scalar-relativistic r2SCAN run on isolated neutral Sc–Sn atom pair, lowest-lying electronic state obtained finished: highest occupied one-electron energy level at an internuclear separation of 0.25 Å = -2.08 eV, highest occupied one-electron energy level at an internuclear separation of 0.3 Å = -3.51 eV, highest occupied one-electron energy level at an internuclear separation of 0.35 Å = -4.41 eV, highest occupied one-electron energy level at an internuclear separation of 0.4 Å = -3.95 eV, highest occupied one-electron energy level at an internuclear separation of 0.45 Å = -3.61 eV, highest occupied one-electron energy level at an internuclear separation of 0.5 Å = -3.18 eV
scalar-relativistic r2SCAN run on an isolated pair of neutral Re and Bi atoms, lowest electronic state found finished: highest occupied one-electron energy level at an internuclear separation of 1.6 Å = -4.62 eV, highest occupied one-electron energy level at an internuclear separation of 1.8 Å = -5.11 eV, highest occupied one-electron energy level at an internuclear separation of 2 Å = -4.41 eV, highest occupied one-electron energy level at an internuclear separation of 2.2 Å = -4.29 eV, highest occupied one-electron energy level at an internuclear separation of 2.4 Å = -4.21 eV
scalar-relativistic r2SCAN run on isolated neutral N–Rb atom pair, lowest-lying electronic state obtained finished: highest occupied one-electron energy level at an internuclear separation of 1 Å = -5.09 eV, highest occupied one-electron energy level at an internuclear separation of 1.1 Å = -5.07 eV, highest occupied one-electron energy level at an internuclear separation of 1.2 Å = -4.96 eV, highest occupied one-electron energy level at an internuclear separation of 1.3 Å = -4.79 eV, highest occupied one-electron energy level at an internuclear separation of 1.4 Å = -4.59 eV, highest occupied one-electron energy level at an internuclear separation of 1.5 Å = -4.39 eV
scalar-relativistic r2SCAN run on isolated neutral He–Sn atom pair, lowest-lying electronic state obtained finished: highest occupied one-electron energy level at an internuclear separation of 1.4 Å = -4.59 eV, highest occupied one-electron energy level at an internuclear separation of 1.5 Å = -4.52 eV, highest occupied one-electron energy level at an internuclear separation of 1.6 Å = -4.46 eV, highest occupied one-electron energy level at an internuclear separation of 1.8 Å = -4.40 eV, highest occupied one-electron energy level at an internuclear separation of 2 Å = -4.37 eV, highest occupied one-electron energy level at an internuclear separation of 2.2 Å = -4.36 eV
scalar-relativistic r2SCAN run on isolated neutral V–Ru atom pair, lowest-lying electronic state obtained finished: highest occupied one-electron energy level at an internuclear separation of 1.2 Å = -3.27 eV, highest occupied one-electron energy level at an internuclear separation of 1.3 Å = -2.94 eV, highest occupied one-electron energy level at an internuclear separation of 1.4 Å = -2.56 eV, highest occupied one-electron energy level at an internuclear separation of 1.5 Å = -2.95 eV, highest occupied one-electron energy level at an internuclear separation of 1.6 Å = -3.24 eV, highest occupied one-electron energy level at an internuclear separation of 1.8 Å = -3.56 eV
scalar-relativistic r2SCAN run on an isolated pair of neutral P and Ta atoms, lowest electronic state found finished: highest occupied one-electron energy level at an internuclear separation of 2 Å = -5.40 eV
scalar-relativistic r2SCAN run on isolated neutral Br–I atom pair, lowest-lying electronic state obtained finished: highest occupied one-electron energy level at an internuclear separation of 0.3 Å = -4.14 eV, highest occupied one-electron energy level at an internuclear separation of 0.35 Å = -2.63 eV, highest occupied one-electron energy level at an internuclear separation of 0.4 Å = -2.98 eV, highest occupied one-electron energy level at an internuclear separation of 0.45 Å = -2.72 eV, highest occupied one-electron energy level at an internuclear separation of 0.5 Å = -3.25 eV, highest occupied one-electron energy level at an internuclear separation of 0.6 Å = -4.27 eV
scalar-relativistic r2SCAN run on an isolated pair of neutral Ar and Sc atoms, lowest electronic state found finished: highest occupied one-electron energy level at an internuclear separation of 1.1 Å = -3.40 eV, highest occupied one-electron energy level at an internuclear separation of 1.2 Å = -2.69 eV, highest occupied one-electron energy level at an internuclear separation of 1.3 Å = -2.32 eV, highest occupied one-electron energy level at an internuclear separation of 1.4 Å = -2.24 eV, highest occupied one-electron energy level at an internuclear separation of 1.5 Å = -2.31 eV, highest occupied one-electron energy level at an internuclear separation of 1.6 Å = -2.45 eV